Sc2Rh3Ga (P-3m1), (10-10) surface, 3.8 Å film
functional: PBEsol+DMFT
largest lasting moment of a d shell in the paramagnet: 0.040 μB
largest instantaneous moment of a d shell: 1.171 μB
mass enhancement of the quasiparticles: 1.058

MgZr3Ru2 (P4/mmm)
functional: PBEsol+DMFT
largest lasting moment of a d shell in the paramagnet: 0.000 μB
largest instantaneous moment of a d shell: 1.477 μB
mass enhancement of the quasiparticles: 1.056

In2MnZnF6 (Fm-3m), point defect Ga_{Mn}, 1/4 substitution
functional: PBEsol+DMFT
largest lasting moment of a d shell in the paramagnet: 4.912 μB
largest instantaneous moment of a d shell: 4.921 μB

TiMnCoGe(1 1 0) surface (F-43m), 6.1 Å thick film
functional: PBEsol+DMFT
largest lasting moment of a d shell in the paramagnet: 2.772 μB
largest instantaneous moment of a d shell: 3.113 μB

FeAlSi (I4mm), point defect Fe_{Si} (q = 0), simulation box of 27 atoms
functional: PBEsol+DMFT
largest lasting moment of a d shell in the paramagnet: 2.114 μB
largest instantaneous moment of a d shell: 2.385 μB

MnSbS2Cl(0 1 0) surface (Pnma), 3.8 Å thick film
functional: PBEsol+DMFT
remark: not the ground state
largest lasting moment of a d shell in the paramagnet: 4.845 μB
largest instantaneous moment of a d shell: 4.861 μB

α-NiMoO4, point defect Si_{Ni} (site 2 of 2), 1/4 substitution
functional: PBEsol+DMFT
largest lasting moment of a d shell in the paramagnet: 1.828 μB
largest instantaneous moment of a d shell: 1.893 μB

La2CoCuC (P4/mmm), Ag substituting for Cu, 1 in 6
functional: PBEsol+DMFT
largest lasting moment of a d shell in the paramagnet: 0.198 μB
largest instantaneous moment of a d shell: 1.506 μB